Calculated properties

Task: estimate the DFT-HSE06 result for Ir4 N3 P5 in P1.
Answer: theoretical density 10.49 g cm⁻³, mean NN distance 1.932 Å, unit-cell parameter a 5.357 Å, cell length b 5.492 Å, c 5.517 Å and mean nearest-neighbor distance dNN(N) 1.696 Å